Compound; Symmetry; Theory; Result
Ba1 F6 Sn1 V1; P1; r2SCAN+U; "elastic constant (C44) 18.0 GPa; elastic constant (C55) 21.2 GPa; elastic constant (C66) 25.4 GPa; elastic constant (C14) -1.1 GPa; elastic constant (C15) 1.0 GPa; elastic constant (C16) -22.0 GPa"
4H-SrMnO3; P63/mmc; r2SCAN+U; "electron mass (in the ab plane) 3.5 m_e; electron mass (along c) 1.6 m_e"